Computed values

Within r²SCAN, diffusion of Zr along the (10-11)[1-210] symmetric tilt GB in hcp Ru (remark: this method missed its lab check) is found to have a Q ∥ [1-210] (incl. any defect formation) of 3.71 eV, a Q ∥ [10-1-2] (incl. any defect formation) of 4.58 eV, an activation energy in the easiest direction minus the bulk value of -1.04 eV and a segregation-corrected activation energy difference, Q_gb + E_seg − Q_bulk (easiest direction) of -1.63 eV.